Calculated properties

Within a mean-field microkinetic model on r2SCAN+rVV10//rev-vdW-DF2 (worse than guessing on published processes), thermal atomic layer deposition of Al₃Sc from ScI₃ followed by Al(C₂H₅)₃ on the mixed Al/Sc-terminated Al₃Sc(111) surface (doses: 10 Pa for 2 s then 100 Pa for 10 s, with 5 s purges) (remark: this model missed its lab check; no growth of Al3Sc, with solid C favoured; that may be false, as this functional puts deposition too far uphill; a gap in growth may be false, as a full layer can jam in the model) is found to have a net Al growth per cycle at 300 °C of 0.00 atoms/nm² and a net Sc growth per cycle at 300 °C of 0.00 atoms/nm².